Within PBEsol, a neutral vacant C site (Va_C) in hexagonal Bi1 C2 Ge1 Hf4 in P-6m2, No. 187 (supercell of 32 atoms) is found to have a DOS near E_F (about ±0.4 eV) of 0.469 states/eV per atom.